Computed values

Crystal & Symmetry & Method & Density of states within about 0.4 eV of the Fermi energy [states/eV per atom] \\
\hline
Mg3Pd6Ag2Au & No. 12 & DFT-r2SCAN & 0.324 \\